With LDA on r²SCAN+rVV10 geometries, we obtain for a free-standing (011) film of 8 cation layers cut from polar orthorhombic (Pca21) ZrO2 (polar axis c, with 3 NH3 taken up on each face per 38 Å² cell) (remark: not checked against measurements; includes the effect of the field from its faces' net charge; the bare film is only metastable; it may have no barrier to the lower form; only metastable) a ΔE per adsorbed NH3 with respect to the clean film (negative when adsorption is favored) of -1.288 eV.

With r²SCAN on r²SCAN+rVV10 geometries, we obtain for a substrate-free HfO2 film with a thickness of 8 cation layers, cut parallel to the (101) plane of the polar Pca21 crystal (polar axis [001], positive face: F⁻ added, negative face: O → F, 1 each per 36 Å²) (remark: not checked against measurements; the bare film is only metastable) a surface charge-pair formation energy E_f with respect to the clean film (per pair, HF in, H2O out, favorable if negative) of -4.396 eV.

With r²SCAN on r²SCAN+rVV10 geometries, we obtain for a substrate-free Hf0.5Zr0.5O2 film 8 cation layers thick, cut parallel to the (100) plane of the tetragonal P42/nmc crystal (orientation referred to a 3.6 × 3.6 × 5.2 Å cell, alternate Hf and Zr planes, 1 replacements of 3 O by 2 N on each surface per 37 Å² cell) (remark: not checked against measurements; the bare film is only metastable; it may have no barrier to the lower form; only metastable) a reaction energy per 3 O replaced by 2 N in the bare film, consuming NH3 and releasing H2O (negative if favorable) of 4.423 eV.